## trigonal zirconium iridium arsenide ZrIrAs (P31m), Ge replacing As (next to 3 Ir and 6 Zr), 1 of 9 replaced
DFT-PBEsol results
remark: doubtful: the average over energy may be far from the value at the Fermi level itself, and can even change the other way
density of states within about 0.4 eV of the Fermi level: 0.605 states/eV per atom

## monoclinic titanium palladium antimonide Ti₁₀PdSb₅ (C2), neutral Ti-on-Sb antisite defect (next to 2 Pd and 8 Ti), periodic cell with 32 atoms
DFT-HSE06 results
density of states within about 0.4 eV of the Fermi level: 0.562 states/eV per atom

## CaMgAgGa (F-43m)
DFT-r2SCAN results
density of states within about 0.4 eV of the Fermi level: 0.414 states/eV per atom

## monoclinic Zr₄SiC₂ (P2₁/m)
SOGGA results
density of states within about 0.4 eV of the Fermi level: 0.500 states/eV per atom

## monoclinic ordered Hf₀.₅Ti₀.₅V₄Si₃ (C2)
DFT-r2SCAN results
density of states within about 0.4 eV of the Fermi level: 0.728 states/eV per atom

## monoclinic ordered Sn₀.₃₁₂₅Ge₀.₅₆₂₅Si₀.₁₂₅ (Cm), neutral Sn vacancy (site 5 of 5), periodic cell with 48 atoms
HSE03 results
density of states within about 0.4 eV of the Fermi level: 0.151 states/eV per atom

## rhombohedral TaMoS₃Se (R3m), neutral Se vacancy, periodic cell with 24 atoms
vdW-DF-C09 results
remark: doubtful: the cells may differ in a second way, such as a distortion that only some of them made, so their differences needn't come from the stated change
density of states within about 0.4 eV of the Fermi level: 0.473 states/eV per atom

## Sc3Si5 (P1), neutral Sc vacancy (8-fold site), 32-atom cell
SCAN+rVV10 results
density of states within about 0.4 eV of the Fermi level: 0.336 states/eV per atom